First-principles data

r2SCAN on HSE06 geometries gives Ag on Zn's site next to a vacancy of Zn in wurtzite ZnO [P63mc] (charge +1, spin 1, about C1 symmetry, nucleus: Zn with 4 O at 1.94 to 2.02 Å, 3.97 Å from the atom with the most spin) (remark: the ground state is unsure; the isotropic part lacks core polarization) an isotropic ⁶⁷Zn hyperfine coupling a of -10.5 MHz and an axial ⁶⁷Zn hyperfine coupling b (A∥ = a + 2b) of -1.26 MHz.